According to r2SCAN meta-GGA, the (H<sub>i</sub>–P<sub>Si</sub>) defect complex in α-quartz SiO<sub>2</sub> (charge 0, C1 symmetry, local vibrational mode: the highest of 6, mainly a stretch of P-H) has a harmonic vibrational wavenumber of 2442 cm⁻¹ and a harmonic LVM frequency ω after D-for-H substitution at the defect of 1753 cm⁻¹. According to DFT (PBEsol), the band of the rock of SiH3 bonded to Ge (2 modes per cell) at the reacting site before the step SiH3* → SiH* + H2(g) (at two bonded surface atoms (Ge-SiH3 and Ge-H)) on Si(110) with adsorbed H covering the rest of the surface (cell covering 1.3 square nanometres) has a harmonic band position averaged over modes with intensities as weights of 475 cm⁻¹.